Task: estimate the HSE06 on r2SCAN geometries result for an In atom (bonded to 5 O; 3.79 Å from the defect) at interstitial H (charge +1; as a hydroxyl; nearest metals Ga at 2.5 Å, In at 2.6 Å, In at 2.6 Å, In at 2.9 Å and In at 3.1 Å) in amorphous multicomponent oxide with In, Ga and Zn cations in a mole ratio of 5:1:3 (remark: such values missed their lab check, which had only other elements; a learned potential made the glass).
Answer: ¹¹⁵In quadrupolar coupling constant C_Q 341 MHz

Q: What does r2SCAN-D4/SMD//B3LYP-D4 give for the wet-etch step in which aqueous HF cleaves the Si-H bond on silicon (modeled as the cluster Si(SiH3)3-H) (4 further explicit waters, etchant at 1 mol/L, associative path) (remark: this method missed its lab check)?
A: The free energy of activation ΔG_act (25 °C, max. rise from reactants or any prior minimum) is 85.7 kJ/mol and the log10 of the Eyring rate constant per bond (s⁻¹) at 25 °C and 1 M etchant is -2.2.

Q: What does HSE06-D3(BJ)//r2SCAN+rVV10 give for the reaction AlCl3* + CH3CN(g) → AlCl3(CH3CN)* at a top Al atom (originally bonded to 3 O) on pristine α-Al2O3(0001) (1.37 nm² cell) (remark: not checked against measurements; a state may be metastable)?
A: The reaction energy of the ligand uptake step is 1.39 eV.

Task: estimate the r²SCAN result for Zn on Ga's site next to a vacancy of As in zinc-blende GaAs (F-43m) (net spin 1 μB at charge -1 and 0 μB at charge -2) (remark: one charge is never the lowest (negative U); such values missed their lab check).
Answer: reorganization energy in charge state -1, from the optimized geometry of charge state -2 0.34 eV and reorganization energy in charge state -2, from the optimized geometry of charge state -1 0.46 eV